| formula | space group | case | functional | remark | result | experiment |
|---|---|---|---|---|---|---|
| cubic lithium bromide | Pm3̄m | - | GW (G0W0@PBE) | - | theoretical smallest direct gap 5.517 eV | LiBr (Fm-3m): band gap = 7.9 eV |
| tetragonal Co₄CuAg | P4/mmm | - | r2SCAN meta-GGA | - | density of states within about 0.2 eV of the Fermi level 0.692 states/eV per atom; spin polarisation near the Fermi level -65.10 %; largest spin moment on one atom 1.894 μB | - |
| monoclinic CoPtPdNi | P2/m | - | r2SCAN meta-GGA | - | density of states within about 0.2 eV of the Fermi level 0.794 states/eV per atom; mean Fermi velocity 3.720 10⁵ m/s; spin polarisation near the Fermi level -62.55 %; largest spin moment on one atom 2.149 μB | - |
| orthorhombic B₇N₃P₃As | Imm2 | - | r2SCAN meta-GGA | - | density 3.640 g/cm³; mean distance to the nearest neighbour 1.792 Å; lattice constant a 2.975 Å; lattice constant b 2.982 Å; lattice constant c 29.37 Å; mean distance from the B site to its first shell of neighbours 1.816 Å | - |
| monoclinic C₄H₆O₂ | P2₁/c | - | HSE06+D3 | doubtful | electron effective mass 5.61 electron masses | - |
| monoclinic ordered Ga₀.₁₂₅Al₀.₈₇₅P₀.₂₅As₀.₇₅ | Pm | biaxially strained by -1% in the (100) plane | r2SCAN meta-GGA | - | hole mass (harmonic mean over directions) 0.287 m_e; energy relative to the unstrained cell 2.104 meV/atom; mean in-plane stress, positive in tension -1.508 GPa | - |
| Cu2GaVS4 | I-4 | - | LC-ωPBE | - | theoretical band gap 6.8 eV | - |
| V4Pd4AgAu3 | C2 | +1% biaxial strain in the (001) plane, other dimensions held | r2SCAN meta-GGA | - | magnetic moment 0.6 μB per atom | - |
| tetragonal Sr₃PbS₄ | P4/mmm | same cell size and shape as Sr₃CaS₄ | GW (G0W0@r2SCAN) | - | theoretical band gap 2.2 eV | - |
| Nb2MoO8 | Cmm2 | -3.6% uniaxial strain along [010] | HSE06 hybrid DFT | - | lattice constant a 3.808 Å; lattice constant b 19.75 Å; lattice constant c 3.998 Å; density 4.526 g/cm³; mean transverse strain 1.222 % | - |
| tetragonal ScGeTaO₆ | P4₂nm | - | SevenNet-0 (machine-learned potential) | - | shear modulus (Hill average) 95.37 GPa; Young's modulus (Hill average) 245.8 GPa; elastic constant C11 255.2 GPa; elastic constant C12 155.7 GPa; elastic constant C13 135.5 GPa; elastic constant C33 402.5 GPa | - |
| orthorhombic ordered Sn₀.₅Ge₂.₅Pb | Pmm2 | - | rSCAN | - | density of states within about 0.2 eV of the Fermi level 0.121 states/eV per atom | - |